Computed values

When BaAu3Ga2 [P6/mmm] (on the lattice of BaPd3Ga2) is calculated with DFT (r2SCAN) (remark: without LO-TO splitting), the top optical phonon is 220 cm⁻¹.